First-principles data

one Ag atom on free-standing monolayer 1H-WSe2 with two neighbouring Se vacancies in the upper face | rev-vdW-DF2 on r2SCAN+rVV10 geometries (remark: the same calculation in r2SCAN+rVV10 missed its lab check) | binding strength at the deepest site, measured from the isolated atom (positive if bound): 2.15 eV | transition-state energy relative to the isolated atom, for passage through the sheet: 2.11 eV | energy at the most stable site relative to an adatom on the pristine sheet: -1.57 eV | energy of the penetration transition state referenced to the adatom on the pristine sheet: 2.70 eV
the gas-phase reaction Co(CO)2(NO)(OH2) → Co(CO)2(NO) + H2O | a collision-limit estimate on ωB97M(2)//PBE0-D3(BJ) (remark: not checked against measurements) | log10 of the upper-bound first-order rate constant (s⁻¹) in the high-pressure limit at 200 °C: 10.6 | log10 of the upper-bound first-order rate constant (s⁻¹) in the high-pressure limit at 300 °C: 11.7 | log10 of the upper-bound first-order rate constant (s⁻¹) in the high-pressure limit at 400 °C: 12.4
amorphous HfO2 with 6.7 OH per nm², S atom (bonded to H and C, and to Hf of the surface) of intact adsorbed HexSH, coverage 0.84 per nm² | r2SCAN+rVV10 (remark: one small patch, and a learned potential made the glass) | S-H bond distance: 1.35 Å | S-C bond distance: 1.84 Å | adsorbate–surface S–Hf bond length: 2.95 Å | vertical distance above the highest heavy atom of the adsorbate-free surface: -1.1 Å
the reaction Cu(CH3CH(CH2)CH3)* + H* → Cu* + CH3CH(CH3)CH3* on Al-terminated θ-CuAl2(001) | r2SCAN+rVV10//rev-vdW-DF2 (remark: this method puts whole depositions too far uphill; the surface itself rearranges) | ΔE_rxn (species adsorbed separately): -0.55 eV
amorphous HfO2/amorphous SiO2 stack sandwiched between TiN(001) electrodes with 1.7 additional oxygen atoms/nm², O atom (bonded to 4 Hf at 2.09 to 2.58 Å; 2.4 Å from the defect's centre; 4.0 Å into the amorphous HfO2 from the electrode's outer plane) at an O vacancy (4.5 Å into the amorphous HfO2 from the electrode's outer plane) in a stack | LAK ΔSCF on r2SCAN geometries (remark: atoms' shifts narrowly missed their lab check; one small model of the interface; a lower structure may be missing; the oxide's binding energies are probably too high) | O 1s core-level binding energy referenced to EF and calibrated against one experimental peak: 531.30 eV
gas-phase dissociative ionization e⁻ + SiCl(NMe2) → Si(NMe2) + Cl⁺ + 2 e⁻ | PBE0-D3(BJ)//ωB97X-D3(BJ) (remark: not checked against measurements) | thermodynamic energy threshold E_thr at 0 K: 17.43 eV
SiCH₃* + H* → CH₄* + Si* on the Si-terminated PtSi(011) surface (b < a < c) | RPBE//rev-vdW-DF2 | activation barrier from reactants adsorbed at infinite separation: 2.08 eV
F-covered SiO2(0001) (α-quartz, 9.7 F/nm²), etch step (*O)SiF3 + CF2(g) → SiF3-CF2-*O (CF2 inserting into the Si-O back bond; once the site has reacted with 1 HF), 1.44 nm² slab model | HSE06-D3(BJ)//r2SCAN+rVV10 with a ωB97M-V cluster correction (remark: r2SCAN+rVV10 missed its lab check on barriers) | E(TS) − E(adsorbed reactants): 1.49 eV | TS energy relative to isolated reactants: 1.30 eV | ΔE‡_rev: 1.60 eV | overall forward barrier (maximum energy rise between any two states in reaction order): 1.49 eV
clean (110) surface of tungsten, WCl5 adsorbed on a full inhibitor layer of acetic acid (bound by AcOH → C2H3O2* + ½ H2; 7.4 per nm²), slab cell with a surface area of 1.48 nm² | r2SCAN+rVV10 (remark: not checked against measurements; the adsorbed precursor is ionized, so this holds only at about one per cell) | ΔE_ads for the molecularly adsorbed state (negative = stable): -1.33 eV
polar orthorhombic ZrO2 containing Ce on 12.5% of the cation sites in a planar arrangement, adjacent cation planes normal to the a axis being filled in turn, Zr28Ce4O64 cell at its equilibrium lattice parameters | r2SCAN+rVV10 | ECN of Ce: 6.7 | average bond length of Ce: 2.265 Å | ECN of Zr: 6.7 | average bond length of Zr: 2.152 Å | ECN of O: 3.4 | average bond length of O: 2.161 Å
clean iridium (111) surface, reaction Ta(NMe2)5 → Ta(NMe2)4* + NMe2* (dissociative adsorption), lateral cell area of 1.02 nm² | RPBE//r2SCAN+rVV10 (remark: r2SCAN+rVV10 missed its lab check on barriers; crowded by its periodic images) | surface reaction barrier from the adsorbed reactant, E_act: -0.01 eV | ETS relative to separated reactants: 2.67 eV | backward reaction barrier: 0.71 eV | max(Ej − Ei) over all states i and later states j of the reaction path: 2.69 eV
α-TeO2 in P41212, Si on O's site | r2SCAN (remark: this charge state isn't settled) | r_min(Si–O), charge state q = +4: 1.62 Å | silicon displacement from the lattice site in the +4 charge state: 1.71 Å | r_min(Si–O), charge state q = +1: 1.60 Å | silicon displacement from the lattice site in the +1 charge state: 1.88 Å | r_min(Si–O), charge state q = 0: 1.60 Å | silicon displacement from the lattice site in the 0 charge state: 1.91 Å
gas-phase reaction HN(CH3)2 + cyclo[OSiH2OSiH2OSiH2] → CH3N(CH3)SiH2OSiH2OSiH2OH, second reactant: a molecular model of a siloxane ring of three Si; surface modeled: silica | transition-state theory with Eckart tunneling on r2SCAN-D4//ωB97X-D3(BJ) (remark: not checked against measurements) | log10 of the high-pressure-limit rate constant (cm³ molecule⁻¹ s⁻¹) at 100 °C: -25.4 | log10 of the high-pressure-limit rate constant (cm³ molecule⁻¹ s⁻¹) at 200 °C: -23.0 | log10 of the high-pressure-limit rate constant (cm³ molecule⁻¹ s⁻¹) at 300 °C: -21.5 | log10 of the high-pressure-limit rate constant (cm³ molecule⁻¹ s⁻¹) at 400 °C: -20.3
molybdenum (Mo) in Im-3m, no. 229, isolated 1.1 nm thick (100) slab, slab of 7 atomic layers, ordered N adlayer (10.1 atoms/nm²) on the top surface, 300 K, transport along [001] | RPBE on rescaled r2SCAN geometries (remark: not checked against measurements; for the clean film: functionals differ widely on its moments) | ballistic conductance ratio G/G_clean (same crystallographic direction): 0.797
InGaZnO4 (amorphous, low density, 5.24 g/cm³), O atom (bonded to 1 In, 1 Ga and 1 Zn; 2.00 Å from the defect) at an O vacancy holding two H (charge +2; as one H on metal and a hydroxyl; the missing O was bonded to 1 In, 1 Ga and 1 Zn; nearest metals Ga at 1.6 Å, Zn at 2.0 Å, Zn at 3.0 Å, In at 3.0 Å and In at 3.6 Å) | LAK on r2SCAN geometries (remark: such values missed their lab check; a learned potential made the glass) | nuclear quadrupole coupling constant C_Q of ¹⁷O: 3.65 MHz
wurtzite aluminum nitride, Zr_Al | r2SCAN with HSE06 band edges (remark: this method missed its lab check) | most positive stable charge state: 1 e | q_min (lowest stable charge state): -1 e